{"compound": "orthorhombic LaTaO4", "method": "r2SCAN", "formation energy per atom [eV/atom]": -3.52}
{"compound": "hexagonal Ba3CrN3", "space_group": "P63/m", "method": "r2SCAN", "formation energy per atom [eV/atom]": -0.94}
{"compound": "orthorhombic ZnZrN2", "space_group": "Pna21", "method": "r2SCAN", "formation energy per atom [eV/atom]": -1.06}
{"compound": "PNF2", "space_group": "Cmc21", "method": "optB86b-vdW", "formation energy per atom [eV/atom]": -1.81}